First-principles data

LAK on r2SCAN geometries run on amorphous In-Zn oxide (In:Zn = 1:1), In atom (bonded to 5 O at 2.06 to 2.26 Å), defect-free, quenched sample 6 (remark: such values missed their lab check, which had only other elements; a learned potential made the glass) finished: ¹¹⁵In nuclear quadrupole coupling constant (C_Q) = 328 MHz
TASK on r2SCAN geometries run on heavily beryllium-doped 3C-SiC (F-43m, doping concentration 3.0×10²¹ cm⁻³, 6.25% Si-site substitution), neutral dopant in a -43m configuration, repeated periodically, cell clamped at the dopant-free r2SCAN lattice, SO coupling ignored (remark: the same calculation in HSE06 missed its lab check; another form is close in energy, and other methods may prefer it; the band is ill-defined at some k-points; the mass is rough, as the band is strongly mixed) finished: hole conductivity effective mass = 0.789 m_0, ħω_p = 3.25 eV
RPBE//rev-vdW-DF2 run on reaction HCOOH* → HCO* + OH* on Ir(211) precovered with 1.6 (EtCp) per nm², A = 1.82 nm² (remark: any barrier to entering the layer is left out) finished: apparent activation energy relative to the gas-phase reactant = 0.56 eV
B2GP-PLYP-D3(BJ)//ωB97X-D3(BJ) run on gas-phase dissociative electron attachment e⁻ + Mg(NHMe)(NEtMe) → Mg(NEtMe) + NHMe⁻ (remark: not checked against measurements) finished: thermodynamic threshold energy at 0 K = 2.80 eV
optB86b-vdW on r2SCAN geometries run on cubic ZrC in Fm-3m, cobalt diffusing by the vacancy mechanism, substitutional on the C site, paired with a C vacancy, chemical potentials limited by the elemental phases or spontaneous vacancy formation, competing compounds neglected (remark: the same calculation in r2SCAN missed its lab check; diffusion in real samples may be far faster) finished: diffusion activation energy at the equilibrium vacancy concentration under Zr-rich conditions = 1.72 eV, diffusion activation energy at the equilibrium vacancy concentration under C-rich conditions = 2.91 eV
LDA run on w-GaN with 8.33% P on the anion sublattice, supercell of Ga48P4N44, σij = 0 for all components (remark: the same calculation in r2SCAN+rVV10 missed its lab check) finished: optical dielectric constant normal to the c-axis = 6.19, optical dielectric constant along the c-axis = 6.52
harmonic transition-state theory on rev-vdW-DF2 run on Ti5Si3(0001), Si/Ti-terminated: cyclo[CH2CH2CH2CH2CH2CH]* → cyclo[CH2CH2CH2CH2CHCH]* + H* (remark: this method missed its lab check on barriers; the program warned about an electronic state) finished: log10 kf(200 °C) in s⁻¹ = 4.6, log10 kf(300 °C) in s⁻¹ = 6.1, log10 kf(400 °C) in s⁻¹ = 7.2, log10 of the backward rate constant in site⁻¹ s⁻¹ at 300 °C and unit coverages = -1.2
r2SCAN on HSE06 geometries run on quartz-type GeO2, hydrogen–yttrium defect pair (H_i–Y_Ge), charge +1, spin 1/2, about C1 symmetry, nucleus: Ge with 4 O at 1.72 to 1.79 Å, 1.79 Å from the atom with the most spin (remark: a lower, rearranged state exists) finished: ⁷³Ge NQCC (eQV_zz/h) = 16.4 MHz, atomic spin population (Voronoi partitioning) = -0.010 electrons
r2SCAN ΔSCF on r2SCAN+rVV10 geometries run on OH-terminated α-cristobalite SiO2(101) bearing 4.9 single Si–OH groups per square nanometer, C atom (in CH3AlClO3; bonded to 2 H, O and Al) of the adsorbed product of the step O-AlMeCl* + O3 → O-AlCl(CH2-OOOH)* (earlier: AlMe2Cl monomer binds at O-H and loses Me as CH4), adsorbed at a surface density of 0.61 × 10¹⁴ per cm² (remark: not checked against measurements; the product may have lower forms) finished: chemical shift of the carbon 1s binding energy relative to carbon bound to 3 H and Al in vapour-phase dimethylaluminium chloride = 1.13 eV, initial-state part of the C 1s binding-energy shift relative to C bonded to 3 H and Al in gas-phase AlMe2Cl = 1.90 eV, ΔEFS for C 1s relative to C bonded to 3 H and Al in gaseous AlMe2Cl = -0.77 eV
PBEsol on HSE06 geometries run on monoclinic HfO2, yttrium–niobium defect pair (Y_Hf–Nb_Hf), charge -1, spin 1/2, about C1 symmetry, nucleus: Hf with 7 O at 2.06 to 2.25 Å, 3.44 Å from the atom with the most spin (remark: hardly checked against measurements for such a metal; the isotropic part lacks core polarization) finished: isotropic hyperfine coupling constant of ¹⁷⁷Hf = 12.0 MHz, ¹⁷⁷Hf dipolar HFC A_dip (A∥ = A_iso + 2A_dip) = -0.23 MHz
HSE06 run on SiO2 on Si(001) (model 2), Si atom (bonded to 1 H at 1.50 Å, 2 O at 1.64 Å and 1 Si at 2.28 Å; bonded to the added H; 0.5 Å into the amorphous SiO2 from the interface) at interstitial H (charge 0; spin moment 1 μB; 0.1 Å into the Si from the interface) in a stack (remark: one small model of the interface) finished: IAO atomic charge of silicon in the electronic ground state = 1.17 e
r2SCAN + Kubo-Greenwood on PBEsol geometries run on amorphous Mo36Si24O40 (a-Mo36Si24O40), static configuration from a melt quench (remark: this method missed its lab check on glasses; the true value may be far higher, owing to localization; glasses richer in Si come out far too low; its elements have begun to separate, so it may depend on the cell's size; a learned potential made the glass) finished: resistivity at 0 K = 578 μΩ-cm
r2SCAN run on amorphous oxide with a metal composition of In:Ga:Zn = 1:1:4, Zn atom (bonded to 4 O; 2.48 Å from the defect) at interstitial H (charge -1; as a hydroxyl; nearest metals Zn at 2.5 Å, In at 2.6 Å, Zn at 2.9 Å, In at 2.9 Å and Zn at 3.4 Å) (remark: not checked against measurements; a learned potential made the glass; metals trap two of the electrons, and in HSE06 such forms are almost never as stable as charge +1; includes a lasting rearrangement of the glass; without the cell's charged background, about 0.2 eV higher per unit of positive charge; with the core hole its sign may differ) finished: initial-state Zn 1s core-level binding energy shift relative to the Zn average in the defect-free film = 0.42 eV, initial-state contribution to the Zn 1s binding energy shift, referenced to the same atom with no defect present = -0.13 eV
r2SCAN+rVV10 run on SiH2I2 on a suspended single layer of WSe2, molecular adsorbate, areal density 0.66 nm⁻² finished: shortest nonbonded distance from I of the adsorbed species to Se of the substrate surface = 4.00 Å, largest adsorption-induced change in I-Si bond length = 0.003 Å, largest adsorption-induced change in Si-H bond length = 0.003 Å
r2SCAN+rVV10 run on 4H-SiC(000-1) slab whose top-layer C atoms are each capped with a single H, etch step (*Si)3CH + HCl(g) → (*Si)3CCl + H2(g) (HCl replacing H), in-plane cell area of 0.98 nm² (remark: on the hexagonally stacked one of this polytype's two terraces) finished: vacuum-aligned highest occupied level of the product slab, free of gaseous products = -4.56 eV, lowest unoccupied eigenvalue of the reacted slab, referenced to the vacuum level, with no gas-phase products present = -1.70 eV, post-reaction outward dipole of the simulation cell minus that of the pre-reaction surface (any gas-phase product excluded) = -0.26 e Å
ωB97M-V//r2SCAN+rVV10 run on NiCl2(10-14) slab with one more NiCl2 unit, reaction Ni* + TMEDA(g) → Ni(TMEDA)* (TMEDA = tetramethylethylenediamine) at the added Ni atom (originally bonded to 4 Cl), cell area 1.44 nm² (remark: not checked against measurements) finished: reaction energy of the ligand's uptake = -3.01 eV
DD-PBE0 on HSE06 geometries run on MgO, lithium–gallium defect pair (Li_Mg–Ga_Mg), charge -1, spin 1/2, about C2v symmetry, nucleus: O with 5 Mg at 2.02 to 2.10 Å, 2.34 Å from the atom with the most spin, mean of 2 alike (remark: this charge is never the stable one) finished: a_iso(¹⁷O) = -130 MHz, anisotropic part b of the ¹⁷O hyperfine interaction (A∥ = a_iso + 2b) = -11.9 MHz, quadrupolar coupling constant χ of oxygen-17 = -0.13 MHz, atomic spin population (Voronoi partitioning) = 0.086 electrons
ωB97M(2) with measured sublimation enthalpies run on the reaction Co(CO)3(NO)(g) → Co(s) + 3 CO(g) + NO(g) (remark: the same calculation in ωB97M-V missed its lab check) finished: enthalpy of reaction at 298 K = 4.28 eV
PBEsol on r2SCAN geometries run on Sb substituting for Ir in amorphous Ir45Ta55, site-averaged (remark: not checked against measurements; a learned potential made the glass; only 2 sites gave a value; sites were chosen for an easy hop of the host's atom) finished: attractive interaction energy with a neighbouring Ir vacancy (negative if repulsive) = 0.27 eV, hopping barrier to a neighbouring vacant Ir site = 0.39 eV
r2SCAN run on tetragonal TiSrO3, chromium dopant on a titanium site (Cr_Ti), μ_tot(q = +1) = 1 μB, μ_tot(q = 0) = 2 μB (remark: depends on the cell's size; may include a distortion of the host itself) finished: total mass-weighted distortion ΔQ (+1/0) = 3.65 amu^½ Å, peak atomic displacement for the +1/0 charge-state pair = 0.19 Å
binary-encounter-Bethe (BEB) theory on G0W0 levels//ωB97X-D3(BJ) run on gaseous MoCl4(thf)2, name: tetrachlorobis(tetrahydrofuran)molybdenum (remark: not checked against measurements) finished: total electron ionization cross section at 50 eV = 44.3 Å², total electron ionization cross section at 70 eV = 46.4 Å², total electron ionization cross section at 100 eV = 44.8 Å², total electron ionization cross section at 200 eV = 35.2 Å², total electron ionization cross section at 500 eV = 20.5 Å², total electron ionization cross section at 1000 eV = 12.3 Å²
r2SCAN run on amorphous In-Ga-Zn oxide (In:Ga:Zn = 3:1:1), O atom (neighbours In at 2.03 Å (which has 5 O), In at 2.04 Å (5 O), In at 2.16 Å (6 O); 3.88 Å from the defect) at an O vacancy (charge 0; the missing O was bonded to 1 In and 2 Ga; nearest metals In at 1.4 Å, Ga at 1.8 Å, Ga at 2.3 Å, In at 3.5 Å and In at 3.5 Å) (remark: such values missed their lab check; a learned potential made the glass; it may ionize in a larger cell) finished: ¹⁷O C_Q = 5.80 MHz, electric-field-gradient (EFG) asymmetry η = 0.11
TASK on r2SCAN geometries run on Se-site-doped ZnSe (F-43m) with 6.9×10²⁰ Br atoms per cm³ (3.12% of that sublattice), neutral dopants in a periodic supercell, undoped r2SCAN lattice parameters, without SOC (remark: the same calculation in HSE06 missed its lab check; the sampled k-points may miss some valleys) finished: shift of the absorption edge to higher energy in the dopant-free host with the same number of extra electrons in jellium = 1.122 eV, optical mass of the pristine host at the same free-electron density with compensating jellium = 0.409 m_0, intraband plasma frequency of the pure host at equal electron doping with a homogeneous neutralizing background = 1.52 eV
RPBE run on isolated W adatom on Pt(111) under 1.5% biaxial tensile strain (remark: not checked against measurements) finished: ΔE_hop, easy direction = 0.479 eV, exchange diffusion barrier with a surface atom = 0.507 eV
r2SCAN run on arsenic vacancy near the interface between Al2O3 and Ga-terminated GaAs(001), interface 1 (cation-terminated upper (001) face of GaAs under Al2O3), 1.7 Å into GaAs (remark: one site in one model; one charge is only metastable; the defect moves or rebonds away from this site; includes a wider rearrangement of the stack; a lower state of another sort isn't counted; the same calculation in HSE06 missed its lab check) finished: ε(+2/+1) − E_VBM, GaAs = -0.22 eV
LAK on r2SCAN geometries run on non-crystalline In-Zn oxide of metal composition In:Zn = 1:2, O atom (bonded to 2 In and 2 Zn; 3.46 Å from the defect) at an O vacancy (charge +2; the missing O was bonded to 5 Zn; nearest metals Zn at 2.0 Å, Zn at 2.1 Å, Zn at 2.1 Å, Zn at 2.5 Å and Zn at 2.5 Å) (remark: such values missed their lab check; a learned potential made the glass; includes a lasting rearrangement of the glass; the sign means little, as η is near 1) finished: ¹⁷O C_Q = -1.91 MHz
LAK with a full core hole on r2SCAN geometries run on non-crystalline Ga-Zn oxide of metal composition Ga:Zn = 2:1, O atom (neighbours Ga at 1.83 Å (which has 5 O), Ga at 1.85 Å (4 O), Zn at 1.99 Å (4 O)), quenched sample no. 4, free of defects, convolved with a 1 eV broadening function, energies calibrated on the observed peak of ZnO (remark: not checked against measurements; a learned potential made the glass) finished: O K-edge σ_abs at peak 1 of 3 = 0.95 Mb, O K-edge absorption cross section at the 2nd of 3 peaks = 1.14 Mb, maximum cross-section of the 3rd of 3 peaks in the O K-edge absorption spectrum = 0.43 Mb
RPBE//rev-vdW-DF2 run on fragmentation of adsorbed CH3N(CH3)CH2CHNCH into N(CH3)2 and CH2CHNCH adspecies on Al-terminated NiAl(100) finished: reaction barrier measured from the adsorbed reactant = 0.75 eV
HSE06 run on bixbyite Y2O3, oxygen–hafnium defect pair (O_i–Hf_Y), charge 0, spin 1/2, on the Y site with 6 O at a mean 2.28 Å, about C1 symmetry, nucleus: O with 1 O at 2.16 Å, 1 Hf at 2.18 Å and 3 Y at 2.27 to 2.49 Å, 2.16 Å from the atom with the most spin (remark: this charge is never the stable one) finished: integrated p spin density inside the atomic PAW sphere = 0.298 electrons
HSE06-D3(BJ)//r2SCAN+rVV10 run on β-Si3N4(0001) slab whose surface carries 6.0 Cl atoms and 6.0 NH species per nm², etch step Cl2(g) → Cl (near the surface, with no covalent bond to it) + Cl (on the site's own Si), with the surface's Si-Cl parted, which frees Cl, where Cl isn't free, but shares its unpaired electron with Cl, 2.6 Å away (the first reaction of Cl2 near the Si-N back bond (to *N) of (*N)2(*NH)SiCl), cell area 1.50 nm² (remark: r2SCAN+rVV10 missed its lab check on barriers; a spin crossing wasn't calculated; another bond may react more easily; its electronic state is in doubt) finished: energy barrier from the adsorbed state = 3.43 eV, transition state energy with respect to the separated reactants = 3.20 eV, activation barrier in the reverse direction = 1.13 eV, overall energy barrier (largest energy rise from any state to any later state) = 3.43 eV
HSE06 run on GaN, fluorine–manganese defect pair (F_i–Mn_Ga), charge +1, spin 1, about Cs symmetry, nucleus: Ga with 4 N at 1.93 to 1.98 Å, 3.23 Å from the atom with the most spin, mean of 2 alike (remark: may be spin-contaminated; the isotropic part lacks core polarization) finished: isotropic hyperfine parameter a(⁶⁹Ga) = 36.5 MHz, axial hyperfine coupling constant b of ⁶⁹Ga (with A∥ = a + 2b) = 0.87 MHz
r2SCAN run on cubic BeSe in F-43m, mode I cleavage on (111), cleaved between atomic layers 2.24 Å apart, one surface Be-terminated and the other Se-terminated (remark: may depend on the slab's thickness) finished: unrelaxed cleavage energy at full separation = 3.751 J/m²